Calculated properties

RbNa2PS4 (space group P-421c) | r²SCAN+rVV10 shifted to the HSE06 gap | refractive index at 589 nm (across c) 2.05 | refractive index at 589 nm (along c) 2.02
cubic CeNiF6 (space group Fm-3m) | r²SCAN+U | nearest neighbours (Ni–F) 1.99 Å | nearest neighbours (Ce–F) 2.17 Å